With HSE06 + SOC, we obtain for conduction electrons in Y$_{3}$WB$_{7}$ (Cmcm) a highest power factor over relaxation time (300 K) of 8.1 ×10¹⁰ W/(m K² s), a highest power factor over relaxation time (600 K) of 16 ×10¹⁰ W/(m K² s) and a highest power factor over relaxation time (900 K) of 16 ×10¹⁰ W/(m K² s).
With r²SCAN + SOC, we obtain for conduction electrons in ScSbS$_{3}$ (P2$_{1}$/m) (remark: The undoped crystal's own electrons and holes change the coefficient by 10 μV/K or more up to 10¹⁸ per cm³ at 900 K, and the second set's often at heavier doping and lower temperature too. Those values hang on the gap, and on giving electrons and holes the same relaxation time. r2SCAN usually makes a gap too narrow. HSE06 gives these bands a gap of 1.31 eV) a Seebeck coefficient at 300 K (doping 1e+18 per cm³) of -513 μV/K, a Seebeck coefficient at 300 K (doping 1e+19 per cm³) of -317 μV/K, a Seebeck coefficient at 300 K (doping 1e+20 per cm³) of -141 μV/K and a Seebeck coefficient at 300 K (doping 1e+21 per cm³) of -21 μV/K.
Calculations on SrYAgSe$_{2}$S (Cmcm) (300 K) with r²SCAN yield a lattice thermal conductivity within one 100 nm grain (a) of 1.8 W/(m K), a lattice thermal conductivity within one 100 nm grain (b) of 0.72 W/(m K) and a lattice thermal conductivity within one 100 nm grain (c) of 1.1 W/(m K).
Calculations on NiPd$_{3}$Si$_{4}$ (P2$_{1}$/m) (600 K) with r²SCAN yield a frequency below which heat is carried (50%) of 59 cm-1 and a frequency below which heat is carried (90%) of 138 cm-1.
With r²SCAN, we obtain for Y$_{2}$TeO$_{6}$ (P2$_{1}$/c) (300 K) a lattice thermal conductivity (a) of 5.1 W/(m K), a lattice thermal conductivity (b) of 4.8 W/(m K) and a lattice thermal conductivity (c) of 2.6 W/(m K).
With r²SCAN+U, we obtain for Cu3MgFe2O8 (R-3m) a percent change of axes for 1 percent of volume (a) of 0.33 and a percent change of axes for 1 percent of volume (c) of 0.34.
Calculations on MgHgSe$_{2}$ (Pna2$_{1}$) with r²SCAN and r²SCAN+rVV10 yield an electronic permittivity of 6.34, an ionic permittivity of 5.63, a refractive index of 2.52, a birefringence of 0.031, a reflectance below the gap of 0.186 and an electronic polarisability of 16.8 Å³ per formula unit.
Calculations on Ag$_{2}$CuTaS$_{4}$ (Pmn2$_{1}$) with r²SCAN yield a rms displacement along one axis at 298 K (Ag) of 0.190 Å, a rms displacement along one axis at 298 K (Cu) of 0.155 Å, a rms displacement along one axis at 298 K (Ta) of 0.107 Å and a rms displacement along one axis at 298 K (S) of 0.133 Å.
Calculations on electrons in Y2Ag2Te3Se (Cm) with r²SCAN + SOC (remark: The undoped crystal's own electrons and holes change the coefficient by 10 μV/K or more up to 10¹⁸ per cm³ at 900 K, and the second set's often at heavier doping and lower temperature too. Those values hang on the gap, and on giving electrons and holes the same relaxation time. r2SCAN usually makes a gap too narrow. HSE06 gives these bands a gap of 1.23 eV) yield a Seebeck coefficient at 900 K (doping 1e+18 per cm³) of -552 μV/K, a Seebeck coefficient at 900 K (doping 1e+19 per cm³) of -443 μV/K, a Seebeck coefficient at 900 K (doping 1e+20 per cm³) of -253 μV/K and a Seebeck coefficient at 900 K (doping 1e+21 per cm³) of -115 μV/K.
Calculations on Sr(BF4)3 (P63/m) with r²SCAN (remark: may be too low, without LO-TO splitting) yield a highest phonon frequency of 1024 cm-1.
Calculations on MgGa2Te4 (I-4) with HSE06 + SOC yield a undoped conductivity over relaxation time (a, 900 K) of 4.7e-05 ×10¹⁸ per Ω m s and a undoped conductivity over relaxation time (c, 900 K) of 4.6e-05 ×10¹⁸ per Ω m s.
With HSE06 + SOC, we obtain for mobile holes (h⁺) in AuSiAs (C2) a Seebeck coefficient at 600 K (doping 1e+18 per cm³) of 600 μV/K, a Seebeck coefficient at 600 K (doping 1e+19 per cm³) of 405 μV/K, a Seebeck coefficient at 600 K (doping 1e+20 per cm³) of 225 μV/K and a Seebeck coefficient at 600 K (doping 1e+21 per cm³) of 87 μV/K.
Calculations on BaV2O6 (P21/c) with r²SCAN (remark: without LO-TO splitting) yield a top optical phonon of 934 cm⁻¹.
Calculations on mobile holes (h⁺) in Ca$_{3}$Al$_{2}$Si$_{2}$ (Immm) with r²SCAN + SOC (remark: The undoped crystal's own electrons and holes change the coefficient by 10 μV/K or more up to 10²¹ per cm³ at 300 K, up to 10²¹ at 600 K and up to 10²¹ at 900 K, and the second set's often at heavier doping and lower temperature too. Those values, of which some even have their sign reversed, hang on the overlap, and on giving electrons and holes the same relaxation time. r2SCAN can close a real gap. HSE06 gives these bands no gap) yield a Seebeck coefficient at 300 K (doping 1e+18 per cm³) of 0 μV/K, a Seebeck coefficient at 300 K (doping 1e+19 per cm³) of 0 μV/K, a Seebeck coefficient at 300 K (doping 1e+20 per cm³) of -1 μV/K and a Seebeck coefficient at 300 K (doping 1e+21 per cm³) of -3 μV/K.
Calculations on TaV(PO$_{4}$)$_{3}$ (R3c) with r²SCAN+U yield a volume of 14 Å³ per atom.
With r²SCAN + SOC, we obtain for holes in PdSO4 (C2/c) (remark: The undoped crystal's own electrons and holes change the coefficient by 10 μV/K or more up to 10¹⁸ per cm³ at 900 K, and the second set's often at heavier doping and lower temperature too. Those values hang on the gap, and on giving electrons and holes the same relaxation time. r2SCAN usually makes a gap too narrow. HSE06 gives these bands a gap of 3.15 eV; The holes are so heavy that they may hop rather than move in bands, which the calculation assumes) a Seebeck coefficient at 900 K (doping 1e+18 per cm³) of 733 μV/K, a Seebeck coefficient at 900 K (doping 1e+19 per cm³) of 641 μV/K, a Seebeck coefficient at 900 K (doping 1e+20 per cm³) of 443 μV/K and a Seebeck coefficient at 900 K (doping 1e+21 per cm³) of 243 μV/K.
Calculations on ordered Mg$_{0.75}$Hg$_{0.25}$O (Cmmm) with r²SCAN yield a strongest Raman line of 579 cm-1, a strongest Raman line percent of area of 56, a strongest Raman line efficiency of 480 ×10⁻⁹ per cm per sr, a total Raman efficiency of 850 ×10⁻⁹ per cm per sr and a mean electronic permittivity of 4.16.
Calculations on mobile holes (h⁺) in aluminum(III) oxide (Al$_{2}$O$_{3}$) (C2/m) with HSE06 + SOC yield a Seebeck coefficient at 600 K (doping 1e+18 per cm³) of 776 μV/K, a Seebeck coefficient at 600 K (doping 1e+19 per cm³) of 578 μV/K, a Seebeck coefficient at 600 K (doping 1e+20 per cm³) of 379 μV/K and a Seebeck coefficient at 600 K (doping 1e+21 per cm³) of 173 μV/K.
In the lab, Li2CdSiS4 (Pmn21) shows a density of 2.88 g/cm³ (orthorhombic, X-ray density). Calculations on wurtz-stannite Li$_{2}$CdSiS$_{4}$ with r²SCAN yield an energy above hull of 0.0 meV/atom, a cohesive energy of 3.73 eV/atom and a density of 2.84 g/cm³.
With r²SCAN, we obtain for strontium tantalum oxynitride (SrTaO$_{2}$N) (Cc) a largest shear thickness coupling k2 of 18.8 %, a largest clamped film e31f of 4.95 C/m² and a largest harvesting figure of 24.2 GPa.
With r²SCAN, we obtain for Li2MgSiO4 (P21/c) a mean on site force constant (Li) of 78 N/m, a mean on site force constant (Mg) of 229 N/m, a mean on site force constant (Si) of 744 N/m and a mean on site force constant (O) of 294 N/m.
With r²SCAN, we obtain for Li$_{2}$SrNiH$_{6}$ (C2/m) a band gap's slope at 300 K (by vibrations at a fixed lattice) of -0.28 meV/K, a band gap's zero point shift (by vibrations at a fixed lattice) of -366 meV and a band gap's shift at 300 K (by vibrations at a fixed lattice) of -409 meV.
Calculations on lithium orthogermanate (Li$_{4}$GeO$_{4}$) (Cmcm) with r²SCAN yield a highest phonon frequency of 843 cm-1, a highest longitudinal phonon frequency at gamma of 843 cm-1, a mean phonon frequency of 431 cm-1, a Debye temperature of the mean phonon frequency of 826 K, a widest phonon gap of 53 cm-1 and a zero point energy of 80.1 meV/atom.
Calculations on Ba3SrMg2Si4O14 (Cm) (at 300 K) with r²SCAN yield a frequency below which heat is carried in 100 nm grains (50%) of 57 cm-1 and a frequency below which heat is carried in 100 nm grains (90%) of 457 cm-1.